{"formula": "4H-SiC", "sg": "P63mc", "case": "C on Si's site next to S on C's site, 4H polytype, charge +1, Cs symmetry, local vibrational mode: the only one, mostly of atoms other than the defect's C, in a phonon gap", "xc": "r2SCAN", "fractional contribution to the mode kinetic energy from one C neighbor 1.58 Å from the defect's C": 0.29, "fractional contribution to the mode kinetic energy from one C neighbor 1.57 Å from the defect's C": 0.28, "fractional contribution to the mode kinetic energy from one C neighbor 1.59 Å from the defect's C": 0.23}
{"formula": "C", "sg": "Fd-3m", "case": "vacancy of C next to interstitial H, charge -2, Cs symmetry, local vibrational mode: the highest of 2, mainly a stretch of C-H", "xc": "r2SCAN", "remark": "may depend on the cell's size and k-points", "fractional contribution of the defect's hydrogen atom to the kinetic energy of the mode": 0.92, "kinetic energy distribution (KED) fraction for one carbon atom 1.10 Å from the defect's hydrogen": 0.08, "displacement angle θ relative to ⟨111⟩ (defect H) [deg]": 1}
{"formula": "alpha-quartz germanium dioxide", "sg": "P3_121", "case": "silicon–silicon complex (Si_Ge–Si_Ge), charge 0, C1 symmetry, local vibrational mode: the 8th highest of 16, in a phonon gap", "xc": "r2SCAN", "mode kinetic energy fraction on O at 1.63 Å from the defect Si atom (lower value of 2 such neighbors)": 0.03, "mode kinetic energy fraction on O at 1.62 Å from the defect Si atom (3rd highest value among 3 such neighbors)": 0.03, "angle between the c axis and the displacement of one of the two Si atoms in the defect [deg]": 52}
{"formula": "zinc-blende ZnS", "case": "interstitial hydrogen atom (H_i), charge +1, C3v symmetry, local vibrational mode: the highest of 4 found about its light atoms, mainly a stretch of S-H", "xc": "r2SCAN", "fractional contribution of the defect's hydrogen atom to the kinetic energy of the mode": 0.97, "fraction of the mode's kinetic energy on one S atom 1.34 Å from the defect H atom": 0.03, "displacement angle θ relative to ⟨111⟩ (defect H) [deg]": 0}
{"formula": "hexagonal La2O3", "sg": "P-3m1", "case": "Ge on La's site next to interstitial O, charge -1, C1 but nearly Cs symmetry, local vibrational mode: the 2nd highest of 5, mostly of atoms other than the defect's O", "xc": "r2SCAN", "remark": "the structure may be metastable in r2SCAN; the structure changed as it relaxed", "mode kinetic energy fraction on O at 2.81 Å from the defect's O": 0.51, "mode kinetic energy fraction on O at 2.82 Å from the defect's O": 0.24, "mode kinetic energy fraction on O at 2.88 Å from the defect's O": 0.11, "kinetic energy distribution (KED) fraction for one germanium atom 1.74 Å from the defect's oxygen": 0.07, "mode kinetic energy fraction on O at 2.48 Å from the defect's O": 0.02}
{"formula": "2H-molybdenum disulfide", "case": "carbon–tungsten complex (C_S–W_Mo), 2H polytype, at the measured lattice, charge -1, Cs symmetry, local vibrational mode: the highest of 3, mainly a stretch of W-C", "xc": "r2SCAN", "fractional contribution of the defect's carbon atom to the kinetic energy of the mode": 0.95, "kinetic energy distribution (KED) fraction for one tungsten atom 2.04 Å from the defect's carbon": 0.02, "vibration angle of the defect's C atom with respect to the c-axis [deg]": 65}
{"formula": "2H-tungsten diselenide", "case": "nitrogen–nitrogen complex (N_Se–N_Se), 2H polytype, at the measured lattice, charge 0, Cs symmetry, local vibrational mode: the 8th highest of 8, mostly of atoms other than the defect's N and N, in a phonon gap", "xc": "r2SCAN", "fraction of the mode's kinetic energy on a W atom 2.00 Å from the defect's N atom (larger fraction of 2 such atoms)": 0.16, "fraction of the mode's kinetic energy on a W atom 2.02 Å from the defect's N atom (largest fraction among 3 such atoms)": 0.13, "mode KE fraction on one W at 2.02 Å from defect N (2nd highest of 3 values)": 0.13, "squared amplitude of the normalised mass-weighted eigenvector on a W atom 2.02 Å from the defect N, 3rd largest of 3 such values": 0.08, "kinetic energy fraction of the mode localized on the smaller contributor of the 2 W neighbors at 2.00 Å from the defect N": 0.07, "modal KE fraction (nearby Se, maximum of 3 values)": 0.06}
{"formula": "wurtzite GaN", "sg": "P63mc", "case": "S on N's site next to Zn on Ga's site, charge 0, Cs symmetry, local vibrational mode: the 2nd highest of 3, in a phonon gap", "xc": "r2SCAN", "fractional contribution of the defect's sulfur atom to the kinetic energy of the mode": 0.76, "kinetic energy distribution (KED) fraction for one gallium atom 2.23 Å from the defect's sulfur": 0.14, "kinetic energy distribution (KED) fraction for one gallium atom 2.24 Å from the defect's sulfur": 0.07, "vibration angle of the defect's S atom with respect to the c-axis [deg]": 44}